Calculated properties

Compound & Symmetry & Case & Method & Remark & Result \\
\hline
CaPdPtIn₅ & Imm2 & - & r²SCAN & - & EFG asymmetry parameter η at the Pd site 0.26 \\
Cs₃Y₂PaSe₆ & C2/m & - & r2SCAN+rVV10 & - & average Bader volume of Cs 36.9 Å3; average Bader volume of Y 15.8 Å3; average Bader volume of Pa 22.4 Å3; average Bader volume of Se 36.9 Å3 \\
Ba₂CoSbO₆ & C2/m & - & r2SCAN+U shifted to the HSE06 gap & - & refractive index extrapolated to infinite wavelength 2.07; electronic dielectric constant 4.29; n at 589 nm 2.16; birefringence in the long-wavelength limit 0.138; birefringence Δn at 589 nm 0.198; direct absorption edge (α = 1 μm⁻¹) 2.75 eV \\
Ca₃Ti₂O₇ & Cmc2₁ & native titanium interstitial (Tiᵢ) & DD-RSH-CAM & - & transition level (4+/3+) below E_c 0.78 eV \\
LaC₂IO₆ & C2/c & T = 300 K & r²SCAN & - & percentage contribution of four-phonon processes to the scattering of heat-carrying phonons 8; percentage of κ_lat carried by phonon coherences 9 \\
CdZn₄Te₅ & P3m1 & - & r2SCAN + SOC & - & Seebeck coefficient S_a of the undoped material at 600 K -480 uV/K; Seebeck coefficient S_a of the undoped material at 900 K -383 uV/K; undoped thermopower at 900 K with ∇T along c -726 uV/K \\
SrLaAu₂ & P4/mmm & - & r²SCAN & - & abs(C_Q) for Au 72.4 MHz; frequency of the uppermost Au NQR line 36.9 MHz \\
LaCoPdSi₂ & I4̄m2 & - & r2SCAN + SOC & - & MCA constant 0.31 MJ/m³; anisotropy energy E_ani 0.17 meV per magnetic atom \\
BaPt2Al9 & I41/amd & - & r²SCAN & - & platinum electric field gradient (V_zz) 7.70 ×10²¹ V/m²; EFG asymmetry parameter η at the Pt site 0.87 \\
thallium bismuth sulfide & R3̄m & sulfur vacancy (V(S)) & HSE & further charges may be stable & transition level (2+/0) above E_v 0.64 eV; transition level (2+/0) below E_c 0.20 eV \\
V2CoRh & P4/mmm & - & r2SCAN + SOC & - & MCA constant 0.26 MJ/m³; anisotropy energy E_ani 0.080 meV per magnetic atom \\
LaYC & C2/m & - & r2SCAN+rVV10 & - & μ_0M_s 0.023 T; DOS spin polarization at E_F 17 % \\